Computed values

| Formula | System | Functional | Remark | Result |
|---|---|---|---|---|
| low-density amorphous InGaZnO4 (4.75 g/cm³) | O atom (bonded to 1 In, 1 Ga and 1 Zn; 2.34 Å from the defect) at interstitial H (charge -1; as a hydroxyl; nearest metals Zn at 2.3 Å, In at 2.6 Å, In at 2.7 Å, In at 2.8 Å and Ga at 2.9 Å) | LAK on r2SCAN geometries | such values missed their lab check; a learned potential made the glass; metals trap two of the electrons, and in HSE06 such forms are almost never as stable as charge +1; includes a lasting rearrangement of the glass | ¹⁷O quadrupole coupling C_Q (eQV_zz/h) 3.52 MHz |
| OH-terminated amorphous SiO2 (4.1 OH nm⁻²) | reaction O-H* + MoOCl4 → O-MoOCl3* + HCl at a full inhibitor layer of ethanol (bound by EtOH + OH* → C2H5O* + H2O; 3.4 per nm²), less one molecule per cell,, 1.45 nm² slab cell, gas phase at 10 Pa | transition-state theory on HSE06-D3(BJ)//r2SCAN+rVV10 | not checked against measurements; an unconfirmed saddle; one patch of a glass that a learned potential made; the slab has a lower form; with estimated vibrations | activation energy for reaction out of the adsorbed state from the Arrhenius equation at 400 °C 0.87 eV; log10 of the first-order rate constant for reaction of the adsorbed species, in s⁻¹, at 400 °C 6.7; log10 of the reverse rate constant in s⁻¹ at 400 °C 10.0; lg of the reactive collision probability at the surface at 400 °C -3.6 |